First-principles data

1. (101̄0) ScRuIn surface in P6̄2m, hexagonal, 4.4 Å slab: LDA (remark: doubtful: it includes the strain energy of another functional's geometry) surface energy per unit area 1.6 J m-2
2. TaWSe₂Te₂ in P3m1, trigonal, S_Se center (site 2 of 4), 1/12 substitution: rVV10 electronic DOS in a window of about ±0.4 eV centered on the Fermi energy 0.446 states/eV per atom
3. Ti₂V₂CN₃ in R3̄m, rhombohedral: HSE06 electronic DOS in a window of about ±0.4 eV centered on the Fermi energy 0.394 states/eV per atom
4. Ba₂Cu₂S₃O in Fmmm, orthorhombic: HSE12s (remark: doubtful: the cell and its end members may not have kept one structure) ΔH_mix relative to BaCuO₂ (P4/mmm) and BaCuS₂ (P4/mmm) 103.1 meV atom⁻¹
5. Ti2CoPd in P4/mmm, (110) surface, 4.0 Å film: r2SCAN (remark: doubtful) average nearest-neighbor distance ⟨dNN⟩ 2.455 angstrom, slab thickness between the outermost nuclei 2.067 angstrom, shortest interatomic contact 2.370 angstrom
6. MoIr2 in Cmcm, (001) surface, 10.9 Å film: PBEsol WF 5.1 eV
7. PtS2Cl2 in C2/m, sheet, 3 layers: rVV10 theoretical E_gap 0.8 eV
8. Tl₂ZrBr₆ in C2/m, monoclinic, Pb_Tl center, 1/8 substitution: ωB97X (remark: doubtful) theoretical max. energy gap near EF 5.401 eV, theoretical electronic gap between occupied and empty levels 5.401 eV
9. (0001) Au₂In₃ surface in P6₃/mmc, hexagonal, 6.6 Å slab: PBEsol surface energy per unit area 0.6 J m-2
10. Au₂Cu in I4/mmm, tetragonal, Hg_Au center, 1/18 substitution: PET-MAD-S 1.6 (machine-learned potential) (remark: doubtful: it relaxed to a cell whose proportions differ from the given one's by over 8%) substitutional energy 0.3 eV
11. Zr₂NbCN₂ in P3̄m1, trigonal: PBEsol lowest zone-center optical phonon frequency (negative if imaginary) 142.6 cm-1
12. Sc₉Ni₃PtAu₅ in Cm, monoclinic, near configuration: r2SCAN closest separation of the Pt atom pair 3.178 angstrom
13. AuCuInSn₃ in P3m1, trigonal, Ga_Sn center (site 4 of 6), 1/18 substitution: PET-OMat-S (machine-learned potential) substitutional energy -0.1 eV
14. (100) rutile-type IrO₂ surface, 9.0 Å slab: LDA electronic DOS in a window of about ±0.2 eV centered on the Fermi energy 0.714 states/eV per atom
15. MnCoGa₂ in I4/mmm, tetragonal, Sn_Ga center, 1/16 substitution: r2SCAN (remark: doubtful: it relaxed to a cell whose proportions differ from the given one's by over 8%) substitutional energy 1.1 eV
16. (110) RuIr₈ surface in I4/mmm, tetragonal, 5.7 Å slab: r2SCAN surface energy per unit area 3.1 J m-2
17. (010) V₂Ru surface in Cmcm, orthorhombic, 12.6 Å slab: LDA electronic DOS in a window of about ±0.2 eV centered on the Fermi energy 0.927 states/eV per atom
18. Ta₅Ni₄P₄ in P1̄, triclinic: optB86b-vdW electronic DOS in a window of about ±0.4 eV centered on the Fermi energy 0.404 states/eV per atom
19. (311) Cu3Au-type CrPt₃ surface, 7.0 Å slab: PBEsol electronic DOS in a window of about ±0.2 eV centered on the Fermi energy 1.246 states/eV per atom, spin polarization ratio near the Fermi energy 43.53 %
20. Na₂TiF₆ in P3̄1m, trigonal, Liᵢ⁰ center, 27-atom supercell: r2SCAN+D3(BJ)-ATM net spin magnetisation per cell 1 μ_B, largest on-site spin moment 0.269 μ_B
21. Sc₃Pd₁₂Sn in P4/mmm, tetragonal, V_Pd⁰ center (site 3 of 5), 32-atom supercell: r2SCAN electronic DOS in a window of about ±0.4 eV centered on the Fermi energy 0.519 states/eV per atom
22. ordered LiBSe₀.₅S₁.₅ in C2, monoclinic: MACE-MPA-0 (machine-learned potential) bulk elastic modulus 70 GPa
23. IrPd₂AgO₆ in R3, rhombohedral: optB86b-vdW formation energy per atom -0.5 eV atom⁻¹
24. Y₄SbBi₃ in P2/c, monoclinic, V_Y⁰ center (next to 4 Bi and 2 Sb), 32-atom supercell, elemental reference states: r2SCAN formation enthalpy 4.6 eV